When the Gd_Ag defect in α′-InAg₃ (space group Pm-3m, #221) (1 in 24) is calculated with DFT-PBEsol, the density of states N(E) averaged over approximately EF ± 0.4 eV is 0.364 states/eV per atom, the near-EF spin polarization is -12.04 %, the total magnetic moment per cell is 7.227 μB and the maximum site-projected spin moment is 7.035 μB.

When a (010) slab of orthorhombic Al₂NiRu₂Nb (space group Amm2, #38) (4.2 Å film) is calculated with DFT (LDA) (remark: doubtful: it includes the strain energy of another functional's geometry), the specific surface energy is 2.36 J/m^2.

We ran DFT-PBEsol on tetragonal AlNaSe₂ (space group I-42d, #122) and found that its crystallographic density Dx is 3.348 g/cm3, its average nearest-neighbor distance is 2.516 Å, its lattice parameter along the a axis is 6.643 Å, its unit-cell edge length c is 9.348 Å and its mean nearest-neighbour (NN) distance of sodium for a coordination number of 4 is 2.892 Å.

We ran HSE06+D3(BJ) on a 2D form of orthorhombic NbO₂I (space group Pnma, #62) (2 layers) and found that its theoretical band-gap energy is 1.74 eV.

When a (11-20) slab of rhombohedral In₄CdSb₄S (space group R3m, #160) (9.1 Å film) is calculated with r²SCAN+D3(BJ)-ATM, the specific surface energy is 0.46 J/m^2.

When a (10-10) slab of hexagonal NiCa₆As₂ (space group P-62m, #189) (13.6 Å film) is calculated with PBEsol+DMFT, the largest persistent d-electron local moment in the paramagnet is 0.015 μB, the max. d-shell μ_inst is 0.867 μB and the mass enhancement m*/m is 1.017.

We ran DFT-r2SCAN on the Co_Pd defect in tetragonal PdPt₆Ru (space group P4/mmm, #123) (1 in 4) (remark: doubtful: the cells may be in different spin or electronic states, so their differences needn't come from the stated change) and found that its density of states N(E) averaged over approximately EF ± 0.4 eV is 1.266 states/eV per atom.

We ran AM05 on the Ir_Co defect in cubic CoRhV₆ (space group Pm-3, #200) (1 in 4) (remark: doubtful: it includes the strain energy of another functional's geometry) and found that its ΔE_sub is -1.14 eV.

We ran DFT-PBEsol on orthorhombic BiZr₂Sc (space group Cmcm, #63) and found that its Debye temperature ΘD from the average sound velocity is 241.3 K.

When the neutral Li_Si defect in tetragonal BaLi₂SiTe₄ (space group I-42m, #121) (32-atom cell, from the pure elements) is calculated with DFT-PBEsol (remark: doubtful), the formation energy E_f is 1.62 eV.

We ran DFT-r2SCAN on a (100) slab of monoclinic MoW₄Nb (space group C2/m, #12) (3.9 Å film) and found that its theoretical band-gap energy is 0.00 eV.

We ran DFT-PBEsol on a 2D form of Ti₂ZrHfSe₈ and found that its workfunction is 5.33 eV.

We ran PET-OMat-S (machine-learned potential) on tetragonal InCu₈ (space group I4/mmm, #139) and found that its arithmetic mean of the Voigt and Reuss shear moduli is 39.61 GPa, its isotropic Young's modulus in the Voigt–Reuss–Hill (VRH) scheme is 107.6 GPa, its C11 is 191.5 GPa, its C12 is 75.65 GPa, its C13 is 111.2 GPa and its C33 is 156.9 GPa.

We ran DFT-r2SCAN on a (11-20) slab of AlB2-type Zn₂Sc (8.6 Å film) and found that its specific surface energy is 1.67 J/m^2.

In experiments on undoped Te (hexagonal, P3121), the band gap is 0.32 eV (electrical conductivity). When the Be_Te defect in trigonal Te (tellurium) (space group P3₁21, #152) (5.56% Be) is calculated with DFT-HSE06, the theoretical widest band gap in the vicinity of the Fermi level is 0.380 eV and the theoretical HOMO-LUMO gap is 0.000 eV.

We ran HSEsol on the (100) surface of Ba2As (space group I4/mmm) (7.4 Å film) and found that its theoretical band-gap energy is 0.00 eV.

When the (010) surface of MgV2Se4 (space group C2/m) (5.1 Å film) is calculated with rMS-RPBEl, the workfunction is 4.62 eV.

We ran SevenNet-0 (machine-learned potential) on the neutral Krᵢ defect in monoclinic InBi₂Se₄I (space group C2/m, #12) (24-atom cell, from the pure elements) and found that its formation energy E_f is 2.37 eV.

When a (100) slab of tetragonal GaAu₂CaGe (space group P4/nmm, #129) (4.3 Å film) is calculated with DFT-HSE06, the workfunction is 3.74 eV.

When the (001) surface of Ca8Mg2Rh (space group C2/m) (13.4 Å film) is calculated with r²SCAN-L, the density of states N(E) averaged over approximately EF ± 0.2 eV is 0.957 states/eV per atom.

When a (110) slab of tetragonal Ni₂PdFeMn₂ (space group P4mm, #99) (5.8 Å film) is calculated with DFT-r2SCAN, the specific surface energy is 1.90 J/m^2.

When MgAl2Te4 (space group C2) is calculated with DFT-HSE06, the cell volume per atom is 32.7 Å³/atom.

We ran DFT-PBEsol on a (11-20) slab of rhombohedral Al₃CuNi₃ (space group R3m, #160) (4.0 Å film) and found that its specific surface energy is 1.70 J/m^2.

We ran DFT-HSE06 on a (010) slab of monoclinic Sn₃Ir₂ (space group C2/c, #15) (6.0 Å film) (remark: doubtful: it includes the strain energy of another functional's geometry) and found that its specific surface energy is 1.08 J/m^2.